Computed values

We ran MACE-MPA-0 (machine-learned potential) on CuAgIn2Se2Te2 in P1 (+2.25% shear strain between [010] and [100]) (remark: without LO-TO splitting) and found that its highest Γ-point phonon frequency is 184 cm^-1.